| Compound | Symmetry | System | Method | Remark | Result |
|---|---|---|---|---|---|
| HfSiO4 | I41/amd | N on O's site next to interstitial H, in its lowest form at each charge | DD-r2SCAN | not checked against measurements | Ω_rel at q = 0 3.1 Å3; formation energy sensitivity to equibiaxial tensile strain in the (001) plane for the defect with charge 0, ∂E_form/∂ε -69 meV/%; rate of change of the formation energy with uniaxial-stress tensile strain along [100], q = 0, lowest value over orientations -53 meV/%; rate of change of the formation energy with uniaxial-stress tensile strain along [100], q = 0, highest value over orientations -12 meV/% |
| a free-standing (100) film of 6 cation layers cut from cubic (fluorite, Fm-3m) CeO2 | - | with 1 × (O replaced by 2 Cl) on each face per 29 Å² cell | HSE06 on r2SCAN+rVV10 geometries | this method missed its lab check; the k-mesh can miss a band edge | E_vac − E_VBM(bulk) averaged over both surfaces 9.86 eV |
| amorphous Ga-Zn oxide (Ga:Zn = 2:1) | - | O atom (bonded to 2 Ga and 1 Zn; 3.75 Å from the defect) at interstitial H (charge +1; as a hydroxyl; nearest metals Ga at 2.4 Å, Ga at 2.6 Å, Zn at 2.6 Å, Ga at 2.6 Å and Zn at 3.2 Å) | LAK on r2SCAN geometries | such values missed their lab check; a learned potential made the glass | C_Q(¹⁷O) 4.15 MHz |
| Ti | P6₃/mmc | dissolved Ni | RPBE on r2SCAN geometries | the same calculation in r2SCAN missed its lab check | equilibrium activation enthalpy of interstitial diffusion, with its most stable site as the zero of energy 1.40 eV |